MnCa3AsF5 (space group R-3m) by r2SCAN+U -> formation energy -3.32 eV atom⁻¹
Sn4Fe3Ca (space group Fmmm) by r2SCAN -> formation energy -0.09 eV atom⁻¹
Zr4W4Re5 (space group C2/m) by r2SCAN -> formation energy -0.26 eV atom⁻¹
Nb3N (space group C2221) by r2SCAN -> formation energy -0.74 eV atom⁻¹
WAlAuO6 (space group P21/m), spin-paired calculation by r2SCAN -> formation energy -1.91 eV atom⁻¹
Ni3Nb2P4 (space group Cmce) by r2SCAN+rVV10 -> formation energy -0.54 eV atom⁻¹
Mg13Sn3B7 (space group P-3) by r2SCAN -> formation energy -0.07 eV atom⁻¹
MgNiAl5 (space group P4mm) by r2SCAN -> formation energy -0.13 eV atom⁻¹
Sn3Sc2Ba (space group P6/mmm) by r2SCAN -> formation energy -0.51 eV atom⁻¹
Os5Ba3O15 (space group P4/mbm) by r2SCAN -> formation energy -1.73 eV atom⁻¹
CuV (space group P4/mmm) by r2SCAN -> formation energy 0.03 eV atom⁻¹
Sc4Si3 (space group I-43d) by r2SCAN -> formation energy -0.77 eV atom⁻¹
FeY4As4O (space group Pc) by r2SCAN+rVV10 -> formation energy -1.83 eV atom⁻¹
VSn3O5 (space group P21/c) by r2SCAN+U+rVV10 -> formation energy -1.82 eV atom⁻¹
Co3O5Te (space group P1) by r2SCAN+U+rVV10 -> formation energy -1.17 eV atom⁻¹
AuNbSe4 (space group C2/m) by r2SCAN+rVV10 -> formation energy -0.55 eV atom⁻¹
Be4Al5V3O16 (space group Pm) by r2SCAN+U -> formation energy -3.07 eV atom⁻¹
MnTa2Mg (space group P4/mmm), spin-paired calculation by r2SCAN -> formation energy 0.11 eV atom⁻¹
K3SbTe4 (space group I-43m) by r2SCAN+rVV10 -> formation energy -0.81 eV atom⁻¹
NiGe6 (space group P-3m1) by r2SCAN -> formation energy 0.03 eV atom⁻¹
HfCoYN3 (space group C2/m) by r2SCANh -> formation energy -1.36 eV atom⁻¹
NbCu3O4 (space group P-1) by r2SCAN -> formation energy -1.52 eV atom⁻¹
Rh2SiSe5 (space group Pnnm) by r2SCAN+rVV10 -> formation energy -0.33 eV atom⁻¹
In2Ge3Sb2 (space group P3) by r2SCAN+rVV10 -> formation energy -0.01 eV atom⁻¹